Simulation summary

formula  case  functional  remark  C_Q (e²qQ/h) of ²H [MHz]  asymmetry η_Q of the quadrupole coupling tensor
a-InZnO (In:Zn = 1:2)  H atom (neighbours Zn at 1.63 Å (which has 3 O), Zn at 1.65 Å (3 O); nearest O at 2.82 and 2.85 Å) at an O vacancy holding one H (charge +1; as H on metal; the missing O was bonded to 3 Zn; nearest metals Zn at 1.7 Å, Zn at 1.8 Å, Zn at 2.7 Å, Zn at 2.9 Å and Zn at 3.2 Å)  r²SCAN  such values missed their lab check, which had only other elements; a learned potential made the glass  0.057  0.78
amorphous oxide with a metal composition of In:Ga:Zn = 1:2:1  H atom (neighbours Ga at 1.62 Å (which has 3 O), Zn at 1.90 Å (4 O); nearest O at 2.62 and 2.65 Å) at an O vacancy holding two H (charge +2; as one H on metal and a hydroxyl; the missing O was bonded to 2 Ga and 1 Zn; nearest metals Ga at 1.7 Å, Zn at 2.1 Å, Ga at 2.9 Å, Ga at 3.1 Å and Zn at 3.3 Å)  LAK on r²SCAN geometries  such values missed their lab check, which had only other elements; a learned potential made the glass; includes a lasting rearrangement of the glass  0.079  0.11
amorphous form of InGaZnO4  H atom (of a hydroxyl; nearest O at 0.978 and 1.76 Å; its O has In at 2.05 Å (which has 6 O), In at 2.12 Å (6 O)) at interstitial H (charge +1; as a hydroxyl; nearest metals Ga at 2.3 Å, In at 2.5 Å, Zn at 2.5 Å, In at 2.8 Å and In at 3.4 Å)  LAK on r²SCAN geometries  such values missed their lab check, which had only other elements; a learned potential made the glass; includes a lasting rearrangement of the glass  0.244  0.10
a-InGaO (In:Ga = 1:2)  H atom (of a hydroxyl; nearest O at 0.999 and 1.55 Å; its O has Ga at 1.86 Å (which has 4 O), Ga at 1.90 Å (4 O)) at interstitial H (charge -1; as a hydroxyl; nearest metals Ga at 2.4 Å, Ga at 2.5 Å, Ga at 2.5 Å, In at 2.9 Å and Ga at 3.2 Å)  LAK on r²SCAN geometries  such values missed their lab check, which had only other elements; a learned potential made the glass; metals trap two of the electrons, and in HSE06 such forms are almost never as stable as charge +1  0.189  0.05
a-GaZnO (Ga:Zn = 5:1)  H atom (neighbours Ga at 1.55 Å (which has 4 O); nearest O at 2.35 and 2.44 Å) at interstitial H (charge -1; as H on metal; nearest metals Ga at 1.6 Å, Ga at 2.3 Å, Ga at 2.6 Å, Ga at 3.0 Å and Ga at 3.2 Å)  r²SCAN  such values missed their lab check, which had only other elements; a learned potential made the glass; usually not the lowest form at this charge  0.078  0.19
a-InGaO (In:Ga = 3:1)  H atom (neighbours In at 1.88 Å (which has 4 O), In at 2.07 Å (5 O); nearest O at 2.60 and 2.75 Å) at an O vacancy holding one H (charge +1; as H on metal; the missing O was bonded to 4 In; nearest metals In at 2.0 Å, In at 2.2 Å, In at 2.4 Å, In at 2.6 Å and In at 3.3 Å)  HSE06 on r²SCAN geometries  such values missed their lab check, which had only other elements; a learned potential made the glass  0.044  0.27
amorphous In-Ga-Zn oxide (In:Ga:Zn = 2:3:1)  H atom (of a hydroxyl; nearest O at 0.968 and 2.14 Å; its O has Zn at 2.05 Å (which has 4 O), In at 2.16 Å (4 O)) at interstitial H (charge -1; as a hydroxyl; nearest metals Zn at 2.4 Å, Zn at 2.5 Å, In at 2.6 Å, Ga at 2.9 Å and Ga at 3.3 Å)  r²SCAN  such values missed their lab check, which had only other elements; a learned potential made the glass; metals trap two of the electrons, and in HSE06 such forms are almost never as stable as charge +1; includes a lasting rearrangement of the glass  0.294  0.02
amorphous In-Ga-Zn oxide (In:Ga:Zn = 2:1:1)  H atom (neighbours In at 1.74 Å (which has 4 O); nearest O at 2.55 and 2.84 Å) at an O vacancy with one H 2.1 Å away (charge -1; as H on metal; the missing O was bonded to 2 In and 1 Ga; the metals nearest to the vacant site are Ga at 1.5 Å, In at 1.7 Å, In at 2.3 Å, Ga at 3.8 Å and In at 3.9 Å)  r²SCAN  such values missed their lab check, which had only other elements; a learned potential made the glass; metals trap two of the electrons, and in HSE06 such forms are almost never as stable as charge +1  0.057  0.10